DFT results

anatase titanium(IV) oxide (space group I41/amd), Ge_{Ti}
functional: r2SCAN with HSE06 band edges
remark: the carriers may be the host's own; a charge may not be stable
highest stable charge: 2 e

the aqueous cleavage of the Si-O bond of Si(OH)3-OAs(OH)2 (a cluster model of arsenic-doped oxide) by acid hydrolysis with H3O⁺, 3 further explicit waters, etchant at 1 mol/L, associative path
functional: LC-ωPBE-D3(BJ)/SMD//B3LYP-D4
remark: this method missed its lab check; probably too high, as the hydronium must stay beside the bond
Gibbs energy of the reactant complex relative to the separated reactants (25 °C): 30.0 kJ/mol
Gibbs energy of the first transition state relative to the separated reactants (Si-O forms and H transfer, 25 °C): 79.0 kJ/mol
Gibbs energy of the intermediate relative to the separated reactants (adduct, 25 °C): 78.1 kJ/mol
Gibbs energy of the second transition state relative to the separated reactants (Si-O breaks and H transfer, 25 °C): 78.2 kJ/mol
Gibbs energy of the product complex relative to the separated reactants (25 °C): 34.8 kJ/mol

HfO2 (polar orthorhombic, Pca2_1) co-doped with Y on 12.5% and Ti on 6.25% of cation sites, with charge-compensating vacancies on 3.12% of the O sublattice, unstressed, one Hf26Y4Ti2O62 special quasi-random structure, single-domain, long axis labelled 1, positive 3 along the polarization relative to the fluorite parent phase
functional: r2SCAN+rVV10
remark: the polar phase is strongly distorted
clamped-ion piezoelectric constant e33: 0.44 C/m²
internal-strain part of the piezoelectric constant e33: -1.09 C/m²
clamped-ion elastic constant C33: 449 GPa

the gas-phase reaction Si(NEtMe)4 → SiH(NEtMe)3 + MeN=CHMe
functional: ωB97M-V//PBE0-D3(BJ)
remark: not checked against measurements
activation enthalpy at 298 K (one step): 319.8 kJ/mol
Gibbs energy of activation at 298 K and 1 bar (one step): 323 kJ/mol
Gibbs energy of activation at 500 K and 1 bar (one step): 324 kJ/mol
Gibbs energy of activation at 700 K and 1 bar (one step): 325 kJ/mol

scandium trialuminide (space group Pm-3m), isolated 3.07 nm thick (111) slab, 13 atomic planes, ordered array of 3.5 H adatoms per nm² on the upper surface, at 300 K, current flow in the [10-1] direction
functional: PBEsol on rescaled r2SCAN geometries
remark: not checked against measurements
ballistic conductance per width: 14.8 G₀/nm
ballistic conductance per cross-sectional area: 0.376 ×10¹⁵ S/m²
ratio to the bulk's ballistic conductance per area: 0.652
ratio to the bulk's conductivity (at the same constant relaxation time): 0.456
ratio to the clean film's ballistic conductance (along the same crystal direction): 0.985

a-InGaZnO4 cooled at a rate of 270 × 10¹² K/s, O atom (bonded to 2 Ga and 2 Zn; 3.54 Å from the defect) at an O vacancy holding one H (charge -1; as H on metal; the missing O was bonded to 1 In, 1 Ga and 1 Zn; nearest metals Zn at 1.6 Å, In at 2.0 Å, Ga at 2.5 Å, Zn at 3.1 Å and Zn at 3.5 Å)
functional: r²SCAN
remark: not checked against measurements; a learned potential made the glass; it may ionize in a larger cell; metals trap two of the electrons, and in HSE06 such forms are almost never as stable as charge +1; includes a lasting rearrangement of the glass; without the cell's charged background, about 0.2 eV higher per unit of positive charge; with the core hole its sign may differ
initial-state O 1s binding-energy shift (relative to its element's mean in the defect-free film): 0.35 eV
initial-state O 1s binding-energy shift (relative to the same atom without the defect): -0.04 eV

m-hafnium dioxide, C_{O}–Ta_{Hf}, charge -1, at a 4-fold site of O, C1 symmetry, local vibrational mode: the only one, mainly a stretch of Ta-C
functional: HSE06 at r2SCAN's lattice
remark: its lab check passed, but had no case like this
harmonic wavenumber: 924 cm-1

gaseous SnCl2(thf), name: dichloro(tetrahydrofuran)tin
functional: ωB97M-V//ωB97X-D3(BJ)
Cl 3p share of the orbital emptied by vertical ionization: 42 %
Sn 5s share of the orbital emptied by vertical ionization: 31 %
Sn 5p share of the orbital emptied by vertical ionization: 22 %
root-mean-square radius of the orbital emptied by vertical ionization: 2.1 Å

Rh(CH2CHCH2)2(CH2CHCH)/Rh(211)
functional: r2SCAN+rVV10//rev-vdW-DF2
remark: the same calculation in rev-vdW-DF2 missed its lab check; the slab's lower magnetic state isn't used
formation energy (against Rh(s), CH4(g) and H2(g)): 6.54 eV

fragmentation of surface-bound Al(N(CH3)2)3F into Al(N(CH3)2)2F and N(CH3)2 adsorbates on the aluminum-terminated (110) face of Al3Ti
functional: optB88-vdW//rev-vdW-DF2
remark: this method puts whole depositions too far uphill
reaction energy (each species adsorbed separately): -0.78 eV

(210)-cut slab of B1-MgO (Fm-3m) with 14 cationic layers and vacuum on both sides, clean slab
functional: LDA on r2SCAN+rVV10 geometries
remark: not checked against measurements
surface energy (mean of both faces): 1.94 J/m2
energy relative to the bulk rock salt (Fm-3m) phase: 339.0 meV per cation
magnitude of the difference between its faces' vacuum levels: 0.00 eV

gas-phase SiH3N(CH3)2···AlI3 adduct formed prior to ligand exchange to SiH2IN(CH3)2 and AlHI2, singlet state
functional: PBE0-D3(BJ)//ωB97X-D3(BJ)
remark: not checked against measurements
enthalpy at 298 K relative to the separated reactants: -143.8 kJ/mol

gaseous ZrF2(NH2), name: amidodifluorozirconium
functional: ωB97M-V//ωB97X-D3(BJ)
remark: not checked against measurements
vertical ionization energy: 7.21 eV
adiabatic ionization energy: 7.04 eV
vertical electron affinity: 0.54 eV
adiabatic electron affinity: 0.61 eV
anion vertical detachment energy: 0.61 eV

*CCCHCHCHCC → *CCCHCCHCC + *H over Ru(10-15)
functional: harmonic transition-state theory on optB88-vdW//rev-vdW-DF2
remark: the same calculation in rev-vdW-DF2 missed its lab check on barriers
log10 of the forward rate constant in s⁻¹ (200 °C): -0.4
log10 of the forward rate constant in s⁻¹ (300 °C): 2.0
log10 of the forward rate constant in s⁻¹ (400 °C): 3.6
log10 of the backward rate constant in s⁻¹ (300 °C, per site at unit coverages): 0.8

elemental silicon-I, N_{i}, lowest formation energy configuration for each q
functional: r²SCAN
relaxation volume (charge -1, Fermi level at the valence band top): 10.3 Å³
relaxation volume (charge -1, Fermi level at the conduction band bottom): 13.1 Å³
slope of the formation energy with tensile biaxial strain in the (001) plane (charge -1, Fermi level at the valence band top, minimum over orientations): -79 meV/%
slope of the formation energy with tensile biaxial strain in the (001) plane (charge -1, Fermi level at the valence band top, maximum over orientations): -78 meV/%
slope of the formation energy with tensile strain under uniaxial stress along [110] (charge -1, Fermi level at the valence band top, minimum over orientations): -100 meV/%
slope of the formation energy with tensile strain under uniaxial stress along [110] (charge -1, Fermi level at the valence band top, maximum over orientations): 26 meV/%

N2 over fluorinated β-Ga2O3(010) bearing F at 2.9 nm⁻² in terminal and 8.7 nm⁻² in bridging sites, undissociated, 0.73 molecules/nm²
functional: r2SCAN+rVV10 in VASP
remark: not checked against measurements; the surface is metastable, as it has a lower form
adsorption energy (negative if bound): -0.43 eV

a Ge vacancy near the interface of pseudomorphic Si0.75Ge0.25 on Si(001), 7.6 Å into the Si0.75Ge0.25 from interface 1, at a site bonded to 2 Ge + 2 Si
functional: HSE06
remark: one site in one model
net spin moment (charge state -1): 1 μB
shortest distance across the vacancy, Si-Ge (charge state -1): 2.79 Å
largest Hirshfeld spin of one atom, on Si (charge state -1): 0.33 μB

first transition state in the aqueous cleavage of the Si-Si bond of SiH2(OH)-SiH2PH2 (a cluster model of phosphorus-doped silicon) by HF, 3 further explicit waters, etchant at 1 mol/L, associative path; at this point: Si-F forms and H transfer
functional: B3LYP-D4/C-PCM
Si-Si distance (bond to the leaving group): 2.346 Å
magnitude of the imaginary frequency: 148 cm-1
Si-F distance (forming bond): 2.141 Å
angle between the forming bond and the bond to the leaving group: 81 degrees

Al3Ta (space group I4/mmm), (001) surface, outer planes as cut: Al2/AlTa/Al2/AlTa at depths of 0.0/2.1/4.3/6.4 Å, axes: 3.8 × 3.8 × 8.6 Å
functional: RPBE//rev-vdW-DF2
remark: not checked against measurements
work function: 4.17 eV
experiment: Al3Ta (phase not stated): work function 3 eV (1500 K, approximate)

interstitial N at the coincidence interface of Pnma NiSi(010) with Ta-terminated WC-type TaN(0001), one solute atom per 1.42 nm², with TaN strained 3.5% and -3% to fit a 5:19 surface-cell match at 7.4° rotation
functional: PBEsol
remark: the same calculation in r2SCAN missed its lab check; an idealized interface, with no sites tried inside the TaN; the conductor would break within itself first
Rice-Wang change in the work of separation per solute atom (negative if embrittling) (solute on the TaN fracture surface): -1.75 eV

gaseous P(OMe)2, name: dimethoxophosphorus
functional: ωB97M-V//ωB97X-D3(BJ)
P 3p share of the extra electron's orbital in the relaxed anion: 87 %
O 2p share of the extra electron's orbital in the relaxed anion: 6 %
root-mean-square radius of the extra electron's orbital in the relaxed anion: 1.8 Å

gas-phase dissociative electron attachment e⁻ + GaMe → Ga + CH3⁻
functional: ωB97M-V//ωB97X-D3(BJ)
remark: not checked against measurements
thermochemical threshold energy at 0 K: 2.62 eV

one Sc atom on free-standing pristine monolayer 1H-TaS2
functional: RPBE on rev-vdW-DF2 geometries
remark: the same calculation in r2SCAN+rVV10 missed its lab check
binding energy (at its deepest site, against the free atom, positive if bound): 5.66 eV
energy relative to the free atom (at the transition state for passing through): -1.57 eV

a-In–Ga–Zn–O with cation ratio In:Ga:Zn = 1:3:6, O atom (neighbours Ga at 1.89 Å (which has 5 O), Zn at 1.99 Å (4 O), In at 2.13 Å (6 O), In at 2.48 Å (6 O)), non-defective cell, melt-quench realization 4, spectrum broadened by 1 eV, photon energies calibrated using the experimental ZnO peak
functional: r2SCAN with half a core hole
remark: such values missed their lab check; a learned potential made the glass
onset of the O K-edge absorption (where the cross-section reaches 0.25 Mb): 531.66 eV
centroid of the O K-edge absorption (over 528 to 548 eV): 538.92 eV
peak energy of the O K-edge absorption (1st of 3 peaks): 533.9 eV
peak energy of the O K-edge absorption (2nd of 3 peaks): 537.4 eV
peak energy of the O K-edge absorption (3rd of 3 peaks): 540.7 eV